{"compound": "CoFeReTi", "space_group": "P4mm", "system": "(110) surface, 8.3 Å film", "method": "LDA", "vacuum work function [eV]": 4.8}
{"compound": "NiPtGeSi", "space_group": "Pmc2_1", "system": "(010) surface, 17.7 Å film", "method": "PBE", "vacuum work function [eV]": 4.8}
{"compound": "ZrSeTe", "system": "Y substituting for Zr in a sheet, 14.3% Y", "method": "PBE+SOC", "vacuum work function [eV]": 5.1}
{"compound": "Cu2LaSi2", "space_group": "I4/mmm", "system": "(100) surface, 4.2 Å film", "method": "PBEsol", "vacuum work function [eV]": 3.6}
{"compound": "Ge5SiAsP5", "system": "S_P defect (site 2 of 5) in a sheet, 20% S", "method": "PBE+D3(BJ)", "remark": "doubtful", "vacuum work function [eV]": 4.6}
{"compound": "wolfram", "system": "film with its surfaces parallel to the (110) planes, about 11 Å thick", "method": "optB86b-vdW", "vacuum work function [eV]": 5.0}
{"compound": "C11b AlCr2", "system": "(100) surface, 7.3 Å film", "method": "PBEsol", "remark": "doubtful", "vacuum work function [eV]": 4.0}
{"compound": "TaHfSe4", "space_group": "C2/m", "system": "two-dimensional (2D) nanosheet, 4 layers", "method": "optB88-vdW", "vacuum work function [eV]": 5.1}
{"compound": "WMo2", "space_group": "P-3m1", "system": "(0001) surface, 13.6 Å film", "method": "PBEsol", "vacuum work function [eV]": 4.1}
{"compound": "titanium", "system": "film with its surfaces parallel to the (0001) planes, about 12 Å thick, with Ta for the outermost Ti", "method": "vdW-DF-cx", "vacuum work function [eV]": 5.1}
{"compound": "NbZrHfTe6", "system": "I_Te defect (next to 1 Hf and 2 Zr) in a sheet, 1 in 18", "method": "r²SCAN", "remark": "doubtful", "vacuum work function [eV]": 4.6}
{"compound": "L10 CuNi", "system": "(110) surface, 3.5 Å film", "method": "LDA", "vacuum work function [eV]": 5.3}
{"compound": "ReMgN2", "space_group": "P6_3/mmc", "system": "(11-20) surface, 7.2 Å film", "method": "r²SCAN", "vacuum work function [eV]": 4.3}
{"compound": "TiHfN", "space_group": "Cmmm", "system": "(100) surface, 7.0 Å film", "method": "PBEsol", "vacuum work function [eV]": 3.6}
{"compound": "delafossite silver chromium dioxide", "system": "(10-10) surface, 4.4 Å film", "method": "PBE", "remark": "not the ground state", "vacuum work function [eV]": 4.4}
{"compound": "PtTe", "space_group": "R-3m", "system": "two-dimensional (2D) nanosheet, 1 layer", "method": "r²SCAN", "vacuum work function [eV]": 4.8}